Calculated properties

monoclinic HfO2 (P21/c, monoclinic), As_Hf, net spin 1 μB at charge 0 and 0 μB at charge -1 by r²SCAN (remark: one charge is never the lowest (negative U); such barriers missed their lab check, and real ones can be far lower) -> classical e⁻ capture barrier (CCD curve crossing, q_initial = 0) 1.06 eV, Marcus-theory energy barrier to electron capture, initial charge 0 1.49 eV